When Ca3Pd4Bi8 in Pbam is calculated with r2SCAN+rVV10, the imaginary part of the dielectric constant due to interband transitions at 0.5 eV is 83, the imaginary part of the dielectric constant due to interband transitions at 0.75 eV is 53, the imaginary part of the dielectric constant due to interband transitions at 1 eV is 38, the imaginary part of the dielectric constant due to interband transitions at 1.25 eV is 34, the imaginary part of the dielectric constant due to interband transitions at 1.5 eV is 28 and the imaginary part of the dielectric constant due to interband transitions at 2 eV is 18.
When Y2NiIrAl4 in Amm2 is calculated with r2SCAN, the Y 4d orbital occupancy per atom is 2.1, the DOS-weighted average of E − E_F over occupied Y 4d states is -2.31 eV, the Ni 3d orbital occupancy per atom is 8.9, the DOS-weighted average of E − E_F over occupied Ni 3d states is -2.05 eV, the Ir 5d orbital occupancy per atom is 8.2 and the DOS-weighted average of E − E_F over occupied Ir 5d states is -3.08 eV.
When Tl2InPuBr6 in P21/c is calculated with r2SCAN+U, the energy above the ground-state hull is 32 meV per atom and the ρ is 5.62 g cm⁻³.
When Ni2HfTe3 in P21/m is calculated with r2SCAN+rVV10, the Ni 3d orbital occupancy per atom is 8.9, the DOS-weighted average of E − E_F over occupied Ni 3d states is -1.90 eV, the Hf 5d orbital occupancy per atom is 3.1, the DOS-weighted average of E − E_F over occupied Hf 5d states is -2.85 eV, the Te 5s orbital occupancy per atom is 1.8 and the DOS-weighted average of E − E_F over occupied Te 5s states is -11.52 eV.